According to DD-r2SCAN, an interstitial Rh atom in monoclinic hafnium oxide (P2₁/c) (μ_tot(q = +1) = 0 μB, μ_tot(q = 0) = 1 μB) (remark: one charge is never the lowest (negative U); such values missed their lab check) has a vertical emission energy for radiative electron capture at charge state +1 of 0.19 eV and a vertical electron photoionization energy of the defect in charge state 0 of 3.41 eV. At the HSE06 level, an interstitial H atom next to an interstitial N atom in 4H-silicon carbide (μ_tot(q = +1) = 1 μB, μ_tot(q = 0) = 0 μB) (remark: such energies were too low in their lab check) shows a vertical emission energy for radiative electron capture at charge state +1 of 2.01 eV, a vertical electron photoionization energy of the defect in charge state 0 of 3.01 eV, a photon energy of vertical emission on hole capture at charge 0, if radiative of 0.14 eV and an E_abs for hole photoemission to the valence band from q = +1 (vertical) of 1.13 eV.